DFT results

BaMnO2 [P3121, #152] by TM -> largest single-site spin moment (m_max) 4.257 Bohr magnetons
PtNi7B4 [Cmm2] by PET-OMat-S (machine-learned potential) -> mean atomic volume 9.3 Å^3/atom
In5B3As5Sb3 [R3m, #160] by rMS-RPBEl (remark: doubtful: it includes the strain energy of another functional's geometry) -> formation enthalpy 0.34 eV/atom
Ti5C2N3 [Immm], +3% biaxial strain in the (001) plane by GFN1-xTB (tight binding) -> elastic strain energy 23.26 meV/atom, average in-plane stress (tensile positive) 12.36 GPa
YIrAl [P-62m] by PBEsol -> N(E) within ~0.2 eV of EF 0.724 states/eV per atom
W2B3 [Imm2], +1% biaxial strain in the (100) plane by r2SCAN-L -> N(E) within ~0.2 eV of EF 0.269 states/eV per atom
BaSrAg2O8 [P1, #1] by GW (G₀W₀@r2SCAN) -> calculated minimum direct band gap 2.255 eV
FeCo5Al4 [P4/mmm], at 5 GPa by r2SCAN -> calculated electronic band gap 0.00 eV
B20 PtAl [P213, #198] by HSEsol -> N(E) within ~0.2 eV of EF 0.149 states/eV per atom
Ga2Al4Sb5As [Cm] by PET-MAD-S 1.6 (machine-learned potential) -> Debye temperature from elastic constants 276.5 K
PdCu [R-3m], at 9 GPa by rSCAN -> N(E) within ~0.2 eV of EF 0.424 states/eV per atom, Fermi-surface average of vF 6.836 10⁵ m/s
Sr2TiNbO6 [I4/m, #87] by r2SCAN+rVV10 (remark: doubtful: it includes the strain energy of another functional's geometry) -> formation enthalpy -3.34 eV/atom
CaMnO2 [Pmmn, #59], at 2 GPa by HSEsol -> largest single-site spin moment (m_max) 4.421 Bohr magnetons
Ba2TiSnO6 [Fm-3m, #225], -2.25% (001) biaxial strain by PBEsol -> mean atomic volume 12.9 Å^3/atom
Pb4GeS5 [I4], -2.4% biaxial strain in the (001) plane, other dimensions held by AM05 -> calculated electronic band gap 0.57 eV
Hf7AlC2N2 [Pmm2, #25], +1.5% (001) biaxial strain by PBEsol -> N(E) within ~0.4 eV of EF 0.490 states/eV per atom, elastic strain energy 8.631 meV/atom, average in-plane stress (tensile positive) 5.957 GPa
La6IrO12 [R-3, #148], +3% (0001) biaxial strain by PBEsol (remark: doubtful: two programs disagree under PBEsol) -> median of the energy distribution of optical transitions 5.925 eV
TiAg8 [I4/mmm, #139] by HSE06 (remark: doubtful: the cell isn't fully relaxed) -> mean atomic volume 18.0 Å^3/atom
Fe2V2O7 [C2/c, #15] by PBEsol -> N(E) within ~0.4 eV of EF 0.460 states/eV per atom, spin polarization around the Fermi energy -97.71 %, largest single-site spin moment (m_max) 3.323 Bohr magnetons
Ag4InSn2Sb [Pmm2] by HSE06 -> mean atomic volume 22.2 Å^3/atom
La2Pd2ZnCd [P-3m1, #164] by r2SCAN -> formation enthalpy -0.65 eV/atom
RuCoPt2Al6 [P3m1, #156] by HSE06 (remark: without LO-TO splitting) -> ω_max(Γ) 399 cm-1
CrSn2 [P6222, #180], +0.75% (0001) biaxial strain by r2SCAN -> magnetization M 1.30 μB per atom
SrCaZr2O6 [P4/mmm, #123] by r2SCAN (remark: doubtful) -> hole effective mass (harmonic mean over directions) 1.283 m₀
tetragonal calcium titanium trioxide perovskite, +0.75% [110] uniaxial strain by r2SCAN+D3(BJ) -> elastic strain energy 0.579 meV/atom, uniaxial stress (+ tensile, − compressive) 2.220 GPa
A15 V3Co, -3% [001] uniaxial strain by optB88-vdW -> N(E) within ~0.2 eV of EF 0.842 states/eV per atom
Ru7Ga3 [C2/m] by MVS -> calculated electronic band gap 0.00 eV
Zr2GaB [R-3m], +1% biaxial strain in the (11-20) plane, other dimensions held by SevenNet-l3i5 (machine-learned potential) -> elastic strain energy 2.501 meV/atom, average in-plane stress (tensile positive) 2.160 GPa
trisodium phosphide (Na3P) [Pm-3m, #221] by MACE-MPA-0 (machine-learned potential) -> longitudinal sound velocity vl (polycrystalline) 4.895 km s⁻¹, transverse sound velocity vt of the polycrystalline aggregate 2.781 km s⁻¹, Debye temperature from elastic constants 266.9 K
KRhS2 [R3m, #160] by PBEsol (remark: without LO-TO splitting) -> ω_max(Γ) 326 cm-1
WTi5Al2 [P-4m2, #115] by PET-OMat-S (machine-learned potential) -> formation enthalpy -0.21 eV/atom
BaVNiP2 [I-4m2, #119], -2% (001) biaxial strain by OFR2 -> N(E) within ~0.2 eV of EF 0.432 states/eV per atom, spin polarization around the Fermi energy 56.75 %, largest single-site spin moment (m_max) 1.100 Bohr magnetons